formula & symmetry & case & method & remark & result \\
\hline
TaB₂ & P6/mmm & O interstitial, most stable position, O coordination: 2 B, O source: O₂(g) & RPBE on rescaled r²SCAN geometries & not checked against measurements; the real crystal is probably full of vacancies, unlike this ideal one & solution energy without ZPE correction 1.89 eV; zero-point-corrected dissolution energy (zero-point term from r²SCAN) 1.97 eV \\
Ta on Mo's site in free-standing monolayer MoS2 (2H) under 2% biaxial compression & - & - & HSE & not checked against measurements & formation energy of the neutral defect, referenced to bcc Ta and bcc Mo -0.07 eV \\
amorphous phase of In-Ga-Zn-O with 1:3:6 cation stoichiometry & - & In atom (bonded to 5 O; 2.45 Å from the defect) at an O vacancy (charge +2; the missing O was bonded to 1 In and 3 Zn; nearest metals Zn at 2.0 Å, Zn at 2.0 Å, In at 2.4 Å, Zn at 2.5 Å and Zn at 2.9 Å) & HSE06 on r²SCAN geometries & such values missed their lab check, which had only other elements; a learned potential made the glass & ¹¹⁵In NMR quadrupolar coupling parameter C_Q -200 MHz \\
one Cr atom on free-standing pristine monolayer 1H-MoS2, at 6% biaxial tension & - & - & rev-vdW-DF2 on r²SCAN+rVV10 geometries & not checked against measurements; assumes that the spin changes freely & energy barrier for passing through the monolayer from the landing site 0.77 eV \\
H diffusion along the coherent interface of Rh(111) with Ru(0001) & - & CSL-type match of 1:1 surface cells, in-plane rotation 0°, Ru strain -0.6% and -0.6% & r²SCAN & this method missed its lab check; an idealized interface & E_m of interstitial H along [1̄01] 0.35 eV; E_m of interstitial H along [12̄1] 0.35 eV \\
gas-phase dissociative ionization e⁻ + Zr(NMe2)3(O2CH) → Zr(NMe2)3⁺ + O2CH + 2 e⁻ & - & - & PBE0-D3(BJ)//ωB97X-D3(BJ) & not checked against measurements & thermochemical onset at 0 K 10.60 eV \\
α-cristobalite SiO2(101) with 4.9 single silanols per nm² & - & band of the Si-O stretch of O bonded to La and Si (mixed with the antisymmetric Si-O stretch of O bonded to La and two Si; one mode per cell) at the reacting site before the step La-O-H* + Hf(NMe2)4 → La-O-Hf(NMe2)3* + HNMe2 (earlier: LaCp3 binds at O-H and loses Cp as CpH, then H2O replaces the grafted group's Cp with OH, releasing CpH (twice)), 1.6 nm² cell & r²SCAN+rVV10 & other bonds also changed, which the equation doesn't show & average length of the bonds undergoing the stretching vibration 1.588 angstrom; longitudinal interatomic force constant (Cartesian IFC) of the bond 31.6 eV/Å²; weight of the assigned motion in the band 39 % \\
Al(111) (clean surface) & - & ordered monolayer of the phosphonic acid C12H27O3P (R-PO(OH)2 → RPO3* + H2, R = dodecyl), surface density 4.15 molecules per nm², 2 in each cell & rev-vdW-DF2 & not checked against measurements; a thicker slab binds a little more weakly & ΔE_rxn per molecule (vs uncoated surface + gas, negative if favourable) -4.14 eV; area-normalized reaction energy with respect to the uncoated substrate and the vapor (negative values favorable) -17.2 eV/nm² \\
gaseous WBr2Cl3 & - & - & ωB97M-V//ωB97X-D3(BJ) & - & ground-state multiplicity 2 \\
reaction NiCp(NO)* → Ni(cyclo[CCHCHCHCH])(NO)* + H* on Ni/Si-terminated NiSi(111) precovered with 2.6 H per nm² & - & surface cell area 1.16 nm² & harmonic transition-state theory on r²SCAN+rVV10//rev-vdW-DF2 & the same calculation in rev-vdW-DF2 missed its lab check on clean surfaces' barriers; the layer rearranges into a higher form than its reference, and a lower one may exist; may be too fast, as any rise to the separated fragments isn't counted & log10 of the forward rate constant in s⁻¹ at 200 °C -3.0; log10 of the forward rate constant in s⁻¹ at 300 °C -0.1; log10 of the forward rate constant in s⁻¹ at 400 °C 1.9; base-10 logarithm of the reaction probability per incident gas molecule at 300 °C, if not blocked by the layer 0.0 \\
gas-phase abstraction WH2Cp2 + F → WHCp2 + HF & - & - & ωB97X-D3(BJ) & - & length of the reacting W–H bond in the first reactant 1.70 angstrom; Mayer bond index for the W-H bond that reacts in the first reactant 0.90; Hirshfeld atomic charge on tungsten in reactant 1 0.17 e \\
TaC & Fm-3m & free-standing 0.39 nm thick (111) film, 3 atomic layers, both faces Ta-terminated & r²SCAN & this method missed its lab check on elements' work functions & Φ 4.86 eV \\
reaction Zr(CH3O)(MeCp)2(CH3)(g) + 2 SiHCl3(g) + H2(g) → ZrSi2(s) + MeCpH(g) + cyclo[C(CH2)CHCHCHCH](g) + 1/2 C2H4(g) + HCHO(g) + 6 HCl(g) & - & MeCpH: 1-methylcyclopentadiene & r²SCAN+rVV10//rev-vdW-DF2 & this method missed its lab check, putting depositions too far uphill & electronic contribution to the reaction energy 10.03 eV; Gibbs reaction energy at 200 °C, all gases at 1 bar each 5.85 eV; Gibbs reaction energy at 300 °C, all gases at 1 bar each 5.08 eV; Gibbs reaction energy at 400 °C, all gases at 1 bar each 4.31 eV \\
HfSiO₄ & I4₁/amd & complex of an Al substitutional on Si and a H interstitial, charge -1, spin 1/2, about C1 symmetry, nucleus: O with 1 Al at 1.74 Å and 2 Hf at 2.04 to 2.15 Å, 2.13 Å from the atom with the most spin & PBEsol on HSE06 geometries & this charge is never the stable one & isotropic ¹⁷O HFCC -36.5 MHz; A_dip(¹⁷O) (A∥ = A_iso + 2A_dip) -9.61 MHz; ¹⁷O quadrupole coupling constant 1.21 MHz; atomic spin population (Voronoi partitioning) 0.058 electrons \\
P diffusion along the coincidence interface of Cu(111) with Ta-terminated WC-type TaN(0001) & - & commensurate 4:3 interface supercell, rotated 30°, TaN strained -0.6%/-0.6% & r²SCAN & this method missed its lab check; an idealized interface & energy of the segregated solute minus that at its most stable site in bulk Cu -0.81 eV \\
In-Ga-O in the amorphous phase (In:Ga at. ratio 1:2) & - & In atom (bonded to 5 O; 3.30 Å from the defect) at interstitial H (charge +1; as a hydroxyl; nearest metals Ga at 2.3 Å, In at 2.7 Å, Ga at 3.1 Å, In at 3.3 Å and Ga at 3.3 Å) & r²SCAN & such values missed their lab check, which had only other elements; a learned potential made the glass & ¹¹⁵In NMR quadrupolar coupling parameter C_Q 238 MHz; EFG asymmetry parameter η 0.56 \\
(101̄0)-oriented AlN whose outermost Al atoms each carry one NH₂ and whose outermost N atoms each carry one H & - & Cl atom (bonded to B) of intact adsorbed BCl3, surface coverage 1.08 nm⁻² & r²SCAN ΔSCF on r²SCAN+rVV10 geometries & its lab check passed, but had no case like this & BE(Cl 2p3/2) relative to E_vac of the surface prior to adsorption (single-line experimental calibration) 203.26 eV \\
aqueous-phase reaction WO₂(OH)-OWO₂OH + H2C2O4 breaking the W-O bond (cluster model of WO₃) & - & with 3 extra explicit water molecules and 1 M etchant, route where the new group first attaches to the metal & PBE0-D3(BJ)/SMD//B3LYP-D4 & this method missed its lab check; no saddle was found, so a constrained structure stands in for it; includes the metal's uptake of water; the metal may hold too few waters; forms with a further bridge, which can be much lower, were left out & Gibbs energy at 25 °C of the second transition state, where the tungsten–oxygen bond forms, referenced to infinitely separated reactants 1.4 kJ mol⁻¹ \\
P42/nmc tetragonal HfO₂ containing 3.12% barium and 6.25% tantalum on the metal sites & - & zero pressure, one Hf₂₉Ta₂BaO₆₄ SQS & LDA & not checked against measurements; the tetragonal cell is distorted, and is tetragonal only on average & short lattice constant of the pseudocubic cell 5.049 angstrom; intermediate pseudocubic lattice parameter 5.051 angstrom; longest edge of the pseudocubic cell 5.103 angstrom \\
MgSiO₃ with an amorphous structure & - & one He atom, min.-energy site, 1 cell, d(center–nearest atom) = 2.52 Å in pristine glass, min. contact d(He···Mg) = 2.49 Å & r²SCAN+rVV10 & not checked against measurements; a learned potential made the glass; bonds of the glass change & insertion energy (from the gas phase, negative when bound) -0.03 eV; ZPE correction to the solution energy 0.03 eV \\
aqueous cleavage of the Si-O bond of Si(OSiH3)2(CH3)-OSiH3 (a cluster model of a low-k organosilicate) by water (helped by acetic acid) & - & 3 additional explicit water molecules, 1 M etchant, associative mechanism & PBE0-D3(BJ)/SMD//B3LYP-D4 & this method missed its lab check & ΔG‡(25 °C, largest rise from reactants or any earlier minimum) 91.1 kJ mol⁻¹; log10 k (Eyring, per bond, k in s⁻¹, 25 °C, 1 M etchant) -3.2 \\
bare (110)-oriented Mo & - & band of the Mo-F stretch of F bonded to Mo and W (4 modes per cell) at the reacting site after the step WF6 → WF5* + F*, cell area 1.1 nm² & GGA-PBEsol & not checked against measurements; the product may have lower forms & IR band intensity per simulation cell (electric field along the surface normal) 6.2 km/mol \\
4H-SiC & - & F interstitial, 4H, q = +1, n_def = 1×10²⁰ cm⁻³, without phonon-carrier scattering, isotropic average & PBEsol (partly with r²SCAN force constants) + T-matrix and Boltzmann transport & the same calculation in r2SCAN missed its lab check on dopants that give free carriers; the defect's scattering is probably a little low; rough, as an atom is too loosely held to be harmonic & lattice thermal conductivity at 300 K with a boundary scattering length of 20 nm 26.5 W/(m·K); lattice thermal conductivity at 300 K with a boundary scattering length of 100 nm 61.8 W/(m·K); lattice thermal conductivity at 300 K with a boundary scattering length of 1000 nm 126 W/(m·K) \\
interstitial F near the interface of amorphous HfO2 on amorphous InGaZn4O7 & - & 0.4 Å into the amorphous InGaZn4O7 from interface 2, bonded to 2 Hf at charge +1, bonded to 1 Hf at charge -1 & r²SCAN & one site in one model; a metastable level in HSE06; the glass itself may hold the carrier; includes a wider rearrangement of the stack; involves a charge at which the stack's own anions bond to each other; the defect moves or rebonds away from this site; not converged with the cell's size; the same calculation in HSE06 missed its lab check & defect level (+1/0) above E_V of a-InGaZn₄O₇ 1.31 eV \\
Si(100)-(2×1), with one H on each dimer atom & - & one impact of a neutral 25 eV H atom, incident along the normal, on a line that passes 1.92 Å from Si 1.2 Å below the top and 0.14 Å from Si 2.5 Å below the top, slab at 0 K, depths below the host's highest atom, negative above it & r²SCAN molecular dynamics & the pseudopotentials make the closest collision's repulsion too low; one trajectory, not a mean & nearest-neighbor distance d_NN of the projectile at 5.6 fs 1.05 angstrom; nearest-neighbor distance d_NN of the projectile at 6.4 fs 0.69 angstrom; nearest-neighbor distance d_NN of the projectile at 9.3 fs 1.50 angstrom; nearest-neighbor distance d_NN of the projectile at 12.2 fs 0.84 angstrom; nearest-neighbor distance d_NN of the projectile at 15.2 fs 1.39 angstrom; nearest-neighbor distance d_NN of the projectile at 18.3 fs 3.11 angstrom \\
Zr(CH₃C(CH₂)CH₃)I3(ads) → ZrI₃(ads) + CH₃C(CH₂)CH₃(ads) on D0₂₃ ZrAl₃(110) (Al-terminated) & - & - & r²SCAN+rVV10//rev-vdW-DF2 & the same calculation in rev-vdW-DF2 missed its lab check; only an estimate, as no saddle converged & transition-state energy relative to the adsorbed reactant 1.07 eV \\
polar orthorhombic (Pca21) HfO2 with Sc on 12.5% of the cation sites and Mo on 6.25% of the cation sites & - & stress-free, one quasi-random Hf26Sc4Mo2O64 cell, single domain, axis 1 the long one and 3 along the polarization as counted from fluorite & LDA & not checked against measurements & elastic tensor component C11 374 GPa; elastic tensor component C22 383 GPa; elastic tensor component C33 383 GPa; elastic tensor component C23 127 GPa; elastic tensor component C13 112 GPa; elastic tensor component C12 143 GPa \\
first intermediate on the neutral-water route for aqueous cleavage of the Si–O bond of Si(OH)₃–OSi(OH)₃ (cluster model of SiO₂) & - & 6 further explicit waters, in pure water, associative path; at this point: adduct & ωB97M-V/SMD//B3LYP-D4 & - & WBI(Si–O_leaving) 0.65; q_IAO(central Si) 1.88 e; IAO charge q(O) of the leaving atom -1.02 e \\
aqueous-phase conversion of [Zn(CH₂N₅)(H₂O)₅]⁺ to [Zn(CH₂N₅)(OH)(H₂O)₃] with release of H₂O and H⁺ & - & ligand, in any protonation state: 5-aminotetrazolate & ωB97M-V/SMD//B3LYP-D4 with 12 explicit outer waters & this method missed its lab check; the method's mean absolute error on like measurements is 1.6 log units & ionisation constant pKa at 25 °C 7.1; standard reaction free energy ΔG° at 25 °C 40.6 kJ mol⁻¹ \\
amorphous In-Ga oxide (In:Ga = 1:1) & - & O atom (of a hydroxyl; neighbours Ga at 2.06 Å (which has 5 O), In at 2.24 Å (4 O), In at 2.30 Å (5 O); H at 0.977 Å; 0.98 Å from the defect) at interstitial H (charge -1; as a hydroxyl; nearest metals Ga at 2.6 Å, In at 2.7 Å, In at 2.9 Å, In at 2.9 Å and Ga at 2.9 Å) & r²SCAN & not checked against measurements; a learned potential made the glass; metals trap two of the electrons, and in HSE06 such forms are almost never as stable as charge +1; without the cell's charged background, about 0.2 eV higher per unit of positive charge; with the core hole its sign may differ & ΔE_B(O 1s, initial state) with respect to the pristine-film O average 0.75 eV; initial-state O 1s core-level binding energy shift relative to the same atom in the defect-free structure 0.88 eV \\
monoclinic HfO2 & P21/c & F on O's site next to Nb on Hf's site, charge -1, spin 1/2, on the O site with 3 Hf at a mean 2.08 Å, about C1 symmetry, nucleus: Hf with 7 O at 2.05 to 2.26 Å, 5.69 Å from the atom with the most spin & r²SCAN on HSE06 geometries & this charge is never the stable one & atomic spin population (Voronoi partitioning) -0.006 electrons \\
amorphous phase of In-Ga-Zn-O with 2:3:1 cation stoichiometry & - & H atom (of a hydroxyl; nearest O at 0.989 and 1.82 Å; its O has Ga at 2.10 Å (which has 6 O), In at 2.29 Å (6 O), Zn at 2.32 Å (5 O)) at interstitial H (charge +1; as a hydroxyl; nearest metals Ga at 2.5 Å, Zn at 2.6 Å, Zn at 2.8 Å, In at 2.9 Å and In at 2.9 Å) & LAK on r²SCAN geometries & such values missed their lab check, which had only other elements; a learned potential made the glass & ²H quadrupole coupling constant C_Q 0.223 MHz; EFG asymmetry parameter η 0.06 \\